Computed values

tetragonal Ag<sub>5</sub>Cu<sub>2</sub> in I4/mmm, #139, Au<sub>Ag</sub> (site 3 of 3), 1 in 25; r2SCAN; lattice constant a: 2.879 Å; lattice constant c: 26.37 Å; mean distance from the doped site to its 12 nearest neighbours: 2.899 Å; change in volume per atom: 0.013 %
orthorhombic Hg<sub>2</sub>Zn<sub>5</sub>Se<sub>7</sub> in Imm2, #44, Sb<sub>Hg</sub>, 1 in 4; r2SCAN; lattice constant a: 4.066 Å; lattice constant b: 29.03 Å; lattice constant c: 5.909 Å; mean distance from the doped site to its 4 nearest neighbours: 2.876 Å; change in volume per atom: 1.847 %
Ge7Si3 in I-4m2; r2SCAN; lattice constant a: 3.957 Å; lattice constant c: 27.98 Å
rhombohedral Ta<sub>5</sub>Ti<sub>2</sub>C<sub>7</sub> in R-3m, #166, Si<sub>C</sub> (site 1 of 4), 4.76% Si; r2SCAN; lattice constant a: 3.157 Å; lattice constant c: 54.14 Å; mean distance from the doped site to its 6 nearest neighbours: 2.427 Å; change in volume per atom: 2.499 %
tetragonal Ca<sub>2</sub>MgCu<sub>4</sub>Si<sub>3</sub> in P-4m2, #115; r2SCAN; lattice constant a: 4.082 Å; lattice constant c: 10.09 Å
rhombohedral K<sub>4</sub>ZnSb<sub>2</sub> in R-3m, #166, Ag<sub>Zn</sub>, 1 in 4; r2SCAN; lattice constant a: 5.973 Å; lattice constant c: 29.16 Å; mean distance from the doped site to its 2 nearest neighbours: 2.621 Å; change in volume per atom: 0.233 %
VNiP in P-62m, Ag substituting for Ni, 1 in 9; r2SCAN; lattice constant a: 5.875 Å; lattice constant c: 3.563 Å; mean distance from the doped site to its 12 nearest neighbours: 2.614 Å; change in volume per atom: 2.862 %
tetragonal HfMoN in P4/nmm, #129, Zr<sub>Hf</sub>, 12.5% Zr; r2SCAN; lattice constant a: 3.184 Å; lattice constant c: 7.803 Å; mean distance from the doped site to its 5 nearest neighbours: 2.280 Å; change in volume per atom: 0.296 %
Yb4Bi3 in I-43d; PBEsol; lattice constant a: 9.375 Å [lab value: a = 9.572 Å]
monoclinic Cu<sub>2</sub>CdGeS<sub>2</sub>Te<sub>2</sub> in C2, #5, Cl<sub>Te</sub>, 1 in 8; r2SCAN; lattice constant a: 12.54 Å; lattice constant b: 5.825 Å; lattice constant c: 5.775 Å; mean distance from the doped site to its 4 nearest neighbours: 2.687 Å; change in volume per atom: -0.436 %
Ti4AuInN2 in P-6m2; r2SCAN; lattice constant a: 3.060 Å; lattice constant c: 13.68 Å
A15 V<sub>3</sub>Pd, Si<sub>V</sub>, 1 in 24; r2SCAN; lattice constant a: 4.776 Å; mean distance from the doped site to its 14 nearest neighbours: 2.775 Å; change in volume per atom: -0.338 %